DFT results

| Crystal | System | Theory | Remark | Passivation reaction energy (negative if exothermic) exchanging atoms with H2 molecules at a Fermi level at mid-gap of monolayer WS2 [eV] |
|---|---|---|---|---|
| near-interface V_S–H defect in an a-HfO2/ML WS2 stack | at a depth of 1.5 Å in single-layer WS2 from interface 1 | HSE06+D3(BJ) | one site in one model; the passivant doesn't stay bonded at the defect; its depth differs with its charge; not checked against measurements | -1.22 |